DFT results

TiPtSe4 (P2/m), at 4 GPa | r²SCAN+D3(BJ) | unit cell dimension a 5.553 Å | length of lattice vector b 3.609 Å | c-axis length 6.017 Å | mass per unit volume 7.697 g/cm3 | mean nearest-neighbour distance 2.514 Å | shortest center-to-vertex distance in the Pt coordination polyhedron 2.500 Å
La3FeAl2O9 (P4/mmm), +0.8% biaxial strain in the (001) plane | DFT-PBEsol | unit cell dimension a 3.803 Å | c-axis length 11.32 Å | mass per unit volume 6.800 g/cm3 | mean nearest-neighbour distance 2.045 Å | shortest center-to-vertex distance in the Al coordination polyhedron 1.867 Å | d_max from Al to its first coordination shell 1.901 Å